First-principles data

When C18H13NO (C2/c) is calculated with r²SCAN+rVV10, the B/G is 2.85, the longitudinal sound velocity v$_L$ is 3.54 km s⁻¹, the speed of sound (transverse waves) is 1.73 km s⁻¹, the Debye sound velocity v$_D$ is 1.94 km s⁻¹, the Θ$_D$ is 275 K and the minimum lattice contribution to the thermal conductivity is 0.88 W/(m·K).

We ran DFT-r2SCAN on YHfRh2 (P4/mmm) (remark: metallic, and in good metals electrons carry most of the heat) and found that its B/G is 3.56, its longitudinal sound velocity v$_L$ is 4.34 km s⁻¹, its speed of sound (transverse waves) is 1.96 km s⁻¹, its Debye sound velocity v$_D$ is 2.21 km s⁻¹, its Θ$_D$ is 249 K and its minimum lattice contribution to the thermal conductivity is 0.65 W/(m·K).

When Ti$_3$O$_5$(SeO$_3$) (P1) is calculated with DFT-r2SCAN, the B/G is 2.05, the longitudinal sound velocity v$_L$ is 6.11 km s⁻¹, the speed of sound (transverse waves) is 3.32 km s⁻¹, the Debye sound velocity v$_D$ is 3.70 km s⁻¹, the Θ$_D$ is 469 K and the minimum lattice contribution to the thermal conductivity is 1.3 W/(m·K).

When apatite-type Ba$_5$Mn$_3$O$_{12}$Cl is calculated with r²SCAN+U, the B/G is 2.17, the longitudinal sound velocity v$_L$ is 4.55 km s⁻¹, the speed of sound (transverse waves) is 2.43 km s⁻¹, the Debye sound velocity v$_D$ is 2.72 km s⁻¹, the Θ$_D$ is 311 K and the minimum lattice contribution to the thermal conductivity is 0.77 W/(m·K).

When Ga8O5(BO4)(BO3)3 (Cm) is calculated with DFT-r2SCAN, the B/G is 2.06, the longitudinal sound velocity v$_L$ is 7.41 km s⁻¹, the speed of sound (transverse waves) is 4.02 km s⁻¹, the Debye sound velocity v$_D$ is 4.49 km s⁻¹, the Θ$_D$ is 596 K and the minimum lattice contribution to the thermal conductivity is 1.7 W/(m·K).

When the Ca-Mg-In compound CaMg$_2$In$_9$ (P4/mmm) is calculated with DFT-r2SCAN (remark: metallic, and in good metals electrons carry most of the heat), the B/G is 3.49, the longitudinal sound velocity v$_L$ is 3.12 km s⁻¹, the speed of sound (transverse waves) is 1.42 km s⁻¹, the Debye sound velocity v$_D$ is 1.60 km s⁻¹, the Θ$_D$ is 164 K and the minimum lattice contribution to the thermal conductivity is 0.39 W/(m·K).

We ran DFT-r2SCAN on the La-Sc-Ga compound LaSc$_2$Ga$_4$ (Immm) (remark: metallic, and in good metals electrons carry most of the heat) and found that its B/G is 1.47, its longitudinal sound velocity v$_L$ is 5.15 km s⁻¹, its speed of sound (transverse waves) is 3.08 km s⁻¹, its Debye sound velocity v$_D$ is 3.41 km s⁻¹, its Θ$_D$ is 363 K and its minimum lattice contribution to the thermal conductivity is 0.81 W/(m·K).

When the Sr-Pt-Cu compound Sr$_4$Pt$_3$Cu (Pmm2) is calculated with DFT-r2SCAN (remark: metallic, and in good metals electrons carry most of the heat), the B/G is 2.03, the longitudinal sound velocity v$_L$ is 3.23 km s⁻¹, the speed of sound (transverse waves) is 1.76 km s⁻¹, the Debye sound velocity v$_D$ is 1.97 km s⁻¹, the Θ$_D$ is 196 K and the minimum lattice contribution to the thermal conductivity is 0.42 W/(m·K).

When the V-Mn-Rh compound VMnRh$_2$ (P4/mmm) is calculated with DFT-r2SCAN (remark: metallic, and in good metals electrons carry most of the heat), the B/G is 2.37, the longitudinal sound velocity v$_L$ is 5.40 km s⁻¹, the speed of sound (transverse waves) is 2.81 km s⁻¹, the Debye sound velocity v$_D$ is 3.14 km s⁻¹, the Θ$_D$ is 392 K and the minimum lattice contribution to the thermal conductivity is 1.1 W/(m·K).

We ran DFT-r2SCAN on the strontium tungsten nitride Sr$_3$WN$_3$ (P6$_3$/m) (remark: metallic, and in good metals electrons carry most of the heat) and found that its B/G is 1.85, its longitudinal sound velocity v$_L$ is 4.35 km s⁻¹, its speed of sound (transverse waves) is 2.44 km s⁻¹, its Debye sound velocity v$_D$ is 2.71 km s⁻¹, its Θ$_D$ is 294 K and its minimum lattice contribution to the thermal conductivity is 0.68 W/(m·K).

We ran DFT-r2SCAN on the Sr-Mg-Au-Zn compound SrMgAuZn$_2$ (Imm2) (remark: metallic, and in good metals electrons carry most of the heat) and found that its B/G is 2.62, its longitudinal sound velocity v$_L$ is 3.53 km s⁻¹, its speed of sound (transverse waves) is 1.77 km s⁻¹, its Debye sound velocity v$_D$ is 1.99 km s⁻¹, its Θ$_D$ is 212 K and its minimum lattice contribution to the thermal conductivity is 0.50 W/(m·K).

When the Ti-V-Ga compound Ti$_2$VGa (Ama2) is calculated with DFT-r2SCAN (remark: metallic, and in good metals electrons carry most of the heat), the B/G is 1.86, the longitudinal sound velocity v$_L$ is 6.02 km s⁻¹, the speed of sound (transverse waves) is 3.36 km s⁻¹, the Debye sound velocity v$_D$ is 3.74 km s⁻¹, the Θ$_D$ is 447 K and the minimum lattice contribution to the thermal conductivity is 1.1 W/(m·K).

We ran DFT-r2SCAN on the strontium zinc arsenide SrZn$_2$As$_2$ (P-3m1) and found that its B/G is 1.61, its longitudinal sound velocity v$_L$ is 4.54 km s⁻¹, its speed of sound (transverse waves) is 2.64 km s⁻¹, its Debye sound velocity v$_D$ is 2.93 km s⁻¹, its Θ$_D$ is 310 K and its minimum lattice contribution to the thermal conductivity is 0.69 W/(m·K).

We ran r²SCAN+U+rVV10 on Mn(H$_2$PO$_4$)$_2$·2H$_2$O (P2$_1$/c) and found that its B/G is 2.06, its longitudinal sound velocity v$_L$ is 5.69 km s⁻¹, its speed of sound (transverse waves) is 3.09 km s⁻¹, its Debye sound velocity v$_D$ is 3.44 km s⁻¹, its Θ$_D$ is 491 K and its minimum lattice contribution to the thermal conductivity is 1.5 W/(m·K).

We ran r²SCAN+U+rVV10 on the cobalt palladium oxide CoPd$_2$O$_6$ (P-31m) and found that its B/G is 1.59, its longitudinal sound velocity v$_L$ is 4.86 km s⁻¹, its speed of sound (transverse waves) is 2.84 km s⁻¹, its Debye sound velocity v$_D$ is 3.15 km s⁻¹, its Θ$_D$ is 425 K and its minimum lattice contribution to the thermal conductivity is 1.2 W/(m·K).

When the Ti-Ni-Ir-Al compound Ti$_3$NiIr$_2$Al$_3$ (P-62m) is calculated with DFT-r2SCAN (remark: metallic, and in good metals electrons carry most of the heat), the B/G is 1.94, the longitudinal sound velocity v$_L$ is 6.09 km s⁻¹, the speed of sound (transverse waves) is 3.37 km s⁻¹, the Debye sound velocity v$_D$ is 3.75 km s⁻¹, the Θ$_D$ is 456 K and the minimum lattice contribution to the thermal conductivity is 1.2 W/(m·K).

When the Zr-Cu-Al compound Zr$_5$Cu$_4$Al (P4/mmm) is calculated with DFT-r2SCAN (remark: metallic, and in good metals electrons carry most of the heat), the B/G is 3.26, the longitudinal sound velocity v$_L$ is 4.96 km s⁻¹, the speed of sound (transverse waves) is 2.31 km s⁻¹, the Debye sound velocity v$_D$ is 2.60 km s⁻¹, the Θ$_D$ is 297 K and the minimum lattice contribution to the thermal conductivity is 0.78 W/(m·K).

When SrHf2F10 (C2/c) is calculated with DFT-r2SCAN, the B/G is 2.09, the longitudinal sound velocity v$_L$ is 3.59 km s⁻¹, the speed of sound (transverse waves) is 1.94 km s⁻¹, the Debye sound velocity v$_D$ is 2.16 km s⁻¹, the Θ$_D$ is 264 K and the minimum lattice contribution to the thermal conductivity is 0.70 W/(m·K).

When SrNi(CN)4·5H2O (C2/m) is calculated with r²SCAN+rVV10, the B/G is 3.62, the longitudinal sound velocity v$_L$ is 4.12 km s⁻¹, the speed of sound (transverse waves) is 1.85 km s⁻¹, the Debye sound velocity v$_D$ is 2.09 km s⁻¹, the Θ$_D$ is 283 K and the minimum lattice contribution to the thermal conductivity is 0.90 W/(m·K).

When the barium scandium aluminum telluride Ba$_2$ScAlTe$_5$ (Cmc2$_1$) is calculated with r²SCAN+rVV10, the B/G is 1.92, the longitudinal sound velocity v$_L$ is 3.27 km s⁻¹, the speed of sound (transverse waves) is 1.82 km s⁻¹, the Debye sound velocity v$_D$ is 2.02 km s⁻¹, the Θ$_D$ is 185 K and the minimum lattice contribution to the thermal conductivity is 0.36 W/(m·K).

We ran DFT-r2SCAN on the dysprosium palladium arsenide DyPdAs (Pnma) (remark: metallic, and in good metals electrons carry most of the heat) and found that its B/G is 2.10, its longitudinal sound velocity v$_L$ is 4.39 km s⁻¹, its speed of sound (transverse waves) is 2.37 km s⁻¹, its Debye sound velocity v$_D$ is 2.64 km s⁻¹, its Θ$_D$ is 294 K and its minimum lattice contribution to the thermal conductivity is 0.71 W/(m·K).

We ran DFT-r2SCAN on Sc10C3Bi4 (I4/mmm) (remark: metallic, and in good metals electrons carry most of the heat) and found that its B/G is 1.64, its longitudinal sound velocity v$_L$ is 4.96 km s⁻¹, its speed of sound (transverse waves) is 2.88 km s⁻¹, its Debye sound velocity v$_D$ is 3.19 km s⁻¹, its Θ$_D$ is 349 K and its minimum lattice contribution to the thermal conductivity is 0.80 W/(m·K).

We ran r²SCAN+rVV10 on WMoSe$_2$S$_2$ (P3m1) and found that its B/G is 1.41, its longitudinal sound velocity v$_L$ is 3.87 km s⁻¹, its speed of sound (transverse waves) is 2.34 km s⁻¹, its Debye sound velocity v$_D$ is 2.58 km s⁻¹, its Θ$_D$ is 287 K and its minimum lattice contribution to the thermal conductivity is 0.66 W/(m·K).

When Sc$_8$CN$_3$S$_3$ (R-3m) is calculated with DFT-r2SCAN (remark: metallic, and in good metals electrons carry most of the heat), the B/G is 1.40, the longitudinal sound velocity v$_L$ is 8.30 km s⁻¹, the speed of sound (transverse waves) is 5.02 km s⁻¹, the Debye sound velocity v$_D$ is 5.54 km s⁻¹, the Θ$_D$ is 669 K and the minimum lattice contribution to the thermal conductivity is 1.7 W/(m·K).